DFT results

| Crystal | System | Theory | Remark | Result |
|---|---|---|---|---|
| gas-phase ion-pair formation e⁻ + Ru(acac)2(CO) → Ru(acac)2⁻ + CO⁺ + e⁻ | acac: acetylacetonato | PBE0-D3(BJ)//ωB97X-D3(BJ) | not checked against measurements | reaction threshold energy from thermochemistry at 0 K 14.80 eV |
| a-In–Ga–Zn–O with cation ratio In:Ga:Zn = 10:1:1 | In atom (bonded to 6 O; to 5 O without the defect; 3.52 Å from the defect) at an O vacancy (charge +2; the missing O was bonded to 3 In; nearest metals In at 2.3 Å, In at 2.3 Å, In at 2.5 Å, In at 3.1 Å and In at 3.2 Å) | DFT-r2SCAN | not checked against measurements; a learned potential made the glass; without the cell's charged background, about 0.2 eV higher per unit of positive charge; with the core hole its sign may differ | initial-state In 1s core-level binding energy shift relative to the In average in the defect-free film -0.06 eV; initial-state chemical shift of the In 1s XPS binding energy from the same atom's defect-free value 0.09 eV |